{"compound": "CsCrSnF6", "space_group": "#8", "method": "r2SCAN+U", "electron mass (along b) [m_e]": 4.1, "electron mass (at 6° from a) [m_e]": 6.9, "electron mass (at 6° from the normal to the ab plane) [m_e]": 11}